First-principles data

Al<sub>2</sub>AsP (Pmn2<sub>1</sub>) by DFT (r2SCAN) -> formation energy -0.7 eV/atom
SSe<sub>3</sub>Ti<sub>2</sub> (P3m1) by PET-OMat-S (machine-learned potential) (remark: doubtful: it includes the strain energy of another functional's geometry) -> formation energy -1.0 eV/atom
MoTi (R-3m) by WC (remark: doubtful: it includes the strain energy of another functional's geometry) -> formation energy 0.2 eV/atom
Ni<sub>2</sub>Sn<sub>2</sub>Sr (P4/nmm) by DFT-PBE -> formation energy -0.4 eV/atom